Calculated properties

Calculations on Ga2Al2P3Bi [P3m1] with r2SCAN+SOC (remark: doubtful: it includes the strain energy of another functional's geometry) yield a formation energy per atom of -0.38 eV atom⁻¹.
With PBEsol, we obtain for B5P3AsSb [R3m] a formation energy per atom of -0.10 eV atom⁻¹.
With PBEsol, we obtain for Ga3P2As [Pmm2] a formation energy per atom of -0.37 eV atom⁻¹.
With PBEsol, we obtain for Pb2GeSiO8 [C2/m] a formation energy per atom of -1.42 eV atom⁻¹.